DFT results

DFT (PBEsol) run on SiSn (space group Cm), +2% biaxial strain in the (010) plane finished: longest Si–neighbour distance in the first coordination sphere = 2.737 angstrom, strain along the (010) plane normal = -1.269 %
PET-MAD-S 1.6 (machine-learned potential) run on monoclinic ordered TiSi₀.₇₅Ge₀.₂₅ (space group No. 10), +0.75% [100] uniaxial strain finished: E(ε) − E(0) = 0.210 meV atom⁻¹, uniaxial stress (tension positive) = 0.621 GPa
PET-OMAD-S (machine-learned potential) run on Na2S (space group P63/mmc) finished: energy relative to the Fm3̄m phase = 85.05 meV atom⁻¹
DFT (PBEsol) run on CoSb6Te2 (space group P-62m) (remark: doubtful) finished: Fermi-level density of states = 0.633 states/eV per atom
rev-vdW-DF2 run on OsRuB4 (space group Pmm2), +1% biaxial strain in the (001) plane finished: density of states within about 0.2 eV of the Fermi energy = 0.217 states/eV per atom
r2SCAN meta-GGA run on monoclinic AgIn (space group No. 12), +3% biaxial strain in (001), no Poisson relaxation finished: lowest optical phonon frequency at Γ (imaginary shown as negative) = 47.87 cm^-1
GW (G₀W₀@PBE) run on A-type Y₂O₃ (space group No. 164), at 10 gigapascals finished: calculated energy gap = 5.9 eV [experiment: Y2O3 (Ia-3) at ambient pressure: band gap = 5.5 eV]
DFT (PBE) run on monoclinic GdInO₃ (space group No. 12), same cell size and shape as GdGaO₃ finished: average distance from each atom to its closest neighbor = 2.110 angstrom, ⟨d⟩ from the In site to its 4 NNs = 2.121 angstrom
CHGNet 0.3.0 (machine-learned potential) run on WTe₂, freestanding sheet, biaxial strain ε∥ = -0.8% finished: lowest optical phonon frequency at Γ (imaginary shown as negative) = 90.25 cm^-1
PET-OMat-S (machine-learned potential) run on trigonal Ga₆PAs₂Sb₃ (space group No. 156) finished: elastic stiffness c44 = 28.96 GPa, Poisson's ratio (Hill) = 0.246, Vickers hardness (empirical model) = 4.765 GPa, aggregate compressional wave velocity VP = 4.298 km s⁻¹, aggregate shear-wave velocity VS = 2.496 km s⁻¹, Debye temperature from elastic constants = 277.1 K
r2SCAN meta-GGA run on rhombohedral Pb₄Sn₃Se₇ (space group No. 166), biaxially strained by +2% in the (0001) plane finished: E(ε) − E(0) = 5.185 meV atom⁻¹, average in-plane stress (tensile positive) = 1.458 GPa
BLYP run on orthorhombic HfVO₄ (space group No. 65) finished: density of states within about 0.2 eV of the Fermi energy = 0.467 states/eV per atom, spin polarisation in the vicinity of the Fermi level = 100 %, maximum local spin moment = 1.026 μ_B